Crystal & Symmetry & System & Functional & Remark & Result \\
\hline
α-alumina & R-3c & Hf_{Al}, charge 0, spin 1/2, about C3 symmetry, nucleus: O with 3 Al at 1.83 to 1.96 Å and 1 Hf at 2.03 Å, 2.03 Å from the atom with the most spin, mean of 3 alike & r2SCAN on HSE06 geometries & in a test radical the isotropic part was over 25% off the all-electron value & a_iso(¹⁷O) -1.88 MHz; ¹⁷O anisotropic HFCC A_aniso (A∥ = A_iso + 2A_aniso) -3.22 MHz \\
amorphous organosilicate dielectric (SiCOH) with a CH2 bridge fraction of 0.25 (model composition Si32C16O48H32) & - & one Cl2 molecule & transition-state theory on PBE0-D3(BJ) on r2SCAN+rVV10 geometries & not checked against measurements; the glass is a bond-switching model; may hold only below about 10^4 Pa; for the intact gas, which may also react with the glass; may be too low, as a cell with no path isn't counted; uncertain by an order of magnitude or more; a real film may be far more permeable; in some cells one of the path's saddles is unconfirmed, so the barrier may be too low & log10 of the permeation coefficient in mol/(m·s·Pa) (low-pressure limit, 25 °C, median of 2 cells) -56.6 \\
bare Cu(111) & - & reaction RuO4 → RuO3* + O* at a full inhibitor layer of diethyl sulfide (bound by Et2S → C4H9S* + ½ H2; 2.7 per nm²), less one molecule per cell,, 1.48 nm² cell, gas at 10 Pa & transition-state theory on r2SCAN+rVV10 & not checked against measurements; with estimated vibrations & activation energy of the reaction from the adsorbed state, from the local Arrhenius slope at 250 °C 0.86 eV; log10 of the first-order pre-exponential factor for reaction of the adsorbed species in s⁻¹ at 250 °C 13.2; log10 of the forward rate constant from the adsorbed state (s⁻¹) at 250 °C 4.9; log10(k_rev/s⁻¹) at 250 °C 10.0; log₁₀ of the forward reaction rate per surface site (s⁻¹) at 250 °C, back reaction ignored 4.2 \\
loss of F⁻ from TaHF on gas-phase electron attachment to leave neutral TaH & - & - & ωB97M-V//ωB97X-D3(BJ) & not checked against measurements; includes a large, rough spin-orbit shift; a ground state's spin is unsure & thermodynamic threshold (T = 0 K) 2.93 eV \\
HF(ads) → F(ads) + H(ads) on Mo(321) with 10.8 F atoms per nm² preadsorbed & - & in-plane cell area 1.11 nm² & RPBE//rev-vdW-DF2 & not checked against measurements & reaction energy with each species adsorbed separately -0.36 eV \\
interstitial H in amorphous In-Ga-Zn oxide (In:Ga:Zn = 3:2:1) & - & 174-atom sample no. 8 & DD-PBE0 + transition-state theory with r2SCAN prefactors & a learned potential made the glass; the activation energy is too high, to judge by measurements & base-10 logarithm of the defect diffusivity in cm²/s at 100 °C in the +1 charge state -15.7; base-10 logarithm of the defect diffusivity in cm²/s at 200 °C in the +1 charge state -12.8; base-10 logarithm of the defect diffusivity in cm²/s at 300 °C in the +1 charge state -10.9; base-10 logarithm of the defect diffusivity in cm²/s at 400 °C in the +1 charge state -9.6 \\
CuAu-I ordered InGaAs2 & P-4m2 & Tc on Ga's site, net spin 1 μB at charge +1 and 0 μB at charge 0 & HSE06 & such energies were too low in their lab check & classical (Franck-Condon) emission energy for radiative electron capture at charge +1 0.30 eV; optical ionization energy (vertical) for electron detrapping from charge 0 0.45 eV; Eem for hole capture at q = 0 (vertical, if radiative) 0.18 eV; vertical photoionization energy for hole emission from charge state +1 0.33 eV \\
m-hafnium oxide & - & O_{i}–O_{i}, charge -1, spin 1/2, about C1 symmetry, nucleus: O with 1 O at 2.01 Å and 3 Hf at 2.08 to 2.25 Å, 2.01 Å from the atom with the most spin & DD-PBE0 on HSE06 geometries & this charge is never the stable one & a_iso(¹⁷O) -49.7 MHz; ¹⁷O anisotropic HFCC A_aniso (A∥ = A_iso + 2A_aniso) -69.0 MHz; nuclear quadrupole coupling constant of ¹⁷O -4.40 MHz; integrated spin magnetization in the atom's Voronoi volume 0.408 electrons \\
diamond cubic silicon & Fd-3m & Nb_{i}, charge +2, spin 3/2, about Td symmetry, nucleus: Si with 4 Si at 2.34 to 2.36 Å, 4.83 Å from the atom with the most spin, mean of 4 alike & HSE06 & sensitive to the k-mesh; rough, as it's sensitive to the k-mesh; the isotropic part lacks core polarization & smallest-magnitude principal value of the ²⁹Si hyperfine tensor -7.67 MHz; middle principal silicon-29 HFC value by magnitude -7.67 MHz; ²⁹Si principal hyperfine coupling constant of largest magnitude -12.0 MHz \\
Rb–Nb pair (neutral atoms, isolated) & - & lowest-energy state found, with respect to the isolated atoms & scalar-relativistic PBE0 & not checked against measurements & interatomic potential at 0.7 Å 747.5 eV; interatomic potential at 0.8 Å 472.9 eV; interatomic potential at 0.9 Å 306.7 eV; interatomic potential at 1 Å 200.8 eV; interatomic potential at 1.1 Å 133.4 eV; interatomic potential at 1.2 Å 89.12 eV \\
gaseous CoCl2(SMe2)⁺ & - & quintet, cation of: dichloro(dimethyl sulfide)cobalt & PBE0-D3(BJ)//ωB97X-D3(BJ) & the triplet is spin-contaminated, so the true gap may differ much; a ground state's spin is unsure & electronic energy of the triplet state with respect to the quintet state 0.22 eV \\
amorphous InGaZnO4 (cooled at 270 K/ps) & - & O atom (bonded to 3 In and 1 Zn; 3.63 Å from the defect) at an O vacancy holding two H (charge +2; as one H on metal and a hydroxyl; the missing O was bonded to 1 In, 1 Ga and 2 Zn; nearest metals Ga at 1.8 Å, Zn at 2.1 Å, In at 2.3 Å, Zn at 2.5 Å and Zn at 3.3 Å) & HSE06 on r2SCAN geometries & such values missed their lab check; a learned potential made the glass & ¹⁷O quadrupole coupling C_Q (eQV_zz/h) 2.04 MHz \\
an adlayer of NH on Mo/Si-terminated tetragonal MoSi2(110) & - & 1.25 nm² cell & optB88-vdW//rev-vdW-DF2 & not checked against measurements; the surface itself rearranges & mean energy of formation per adsorbate from NH3(g) and H2(g) at 11.2 per nm² -0.17 eV \\
SiH(NMe2)3 adsorbed on β-Si3N4(0001) with 6.0 F and 6.0 NH per nm² & - & molecularly adsorbed at 0.67 per nm² & ωB97M-V//r2SCAN+rVV10 & not checked against measurements & adsorption energy, negative when adsorption is favourable -0.77 eV \\
gas-phase electron-impact dissociative ionization TiF4(C2H4) + e⁻ → C2H4⁺ + TiF4 + 2e⁻ & - & - & B2GP-PLYP-D3(BJ)//ωB97X-D3(BJ) & not checked against measurements & thermodynamic threshold (T = 0 K) 10.44 eV \\
gas-phase reaction LaCp2Ph → LaCp2 + Ph & - & - & r2SCAN-D4//PBE0-D3(BJ) & not checked against measurements & bond-breaking enthalpy at 298 K 299.5 kJ mol⁻¹ \\